Calculated properties

gaseous Al(acac)2, name: bis(acetylacetonato)aluminium
functional: G0W0@ωB97X-D3(BJ)//ωB97X-D3(BJ)
remark: not checked against measurements
binding energy of occupied level 31, counted from the highest, with levels of like energy grouped: 17.3 eV
binding energy of occupied level 32, counted from the highest, with levels of like energy grouped: 17.9 eV
binding energy of occupied level 33, counted from the highest, with levels of like energy grouped: 18.3 eV
binding energy of occupied level 34, counted from the highest, with levels of like energy grouped: 18.7 eV
binding energy of occupied level 35, counted from the highest, with levels of like energy grouped: 19.6 eV
binding energy of occupied level 36, counted from the highest, with levels of like energy grouped: 20.4 eV

gaseous Co(CO)2(NO)(thf), name: dicarbonyl(nitrosyl)(tetrahydrofuran)cobalt
functional: G0W0@ωB97X-D3(BJ)//ωB97X-D3(BJ)
remark: not checked against measurements; spin-contaminated
binding energy of occupied level 31, counted from the highest, with levels of like energy grouped: 20.4 eV
binding energy of occupied level 32, counted from the highest, with levels of like energy grouped: 20.8 eV
binding energy of occupied level 33, counted from the highest, with levels of like energy grouped: 21.6 eV
binding energy of occupied level 34, counted from the highest, with levels of like energy grouped: 24.5 eV
binding energy of occupied level 35, counted from the highest, with levels of like energy grouped: 25.5 eV
binding energy of occupied level 36, counted from the highest, with levels of like energy grouped: 32.8 eV